Computed values

HSE06 gives MgB2GeN4 in I-42m, No. 121 a theoretical direct band gap of 4.490 eV.

SCAN+rVV10 predicts that Al4NAs2P in P3m1 has a theoretical direct band gap of 0.162 eV.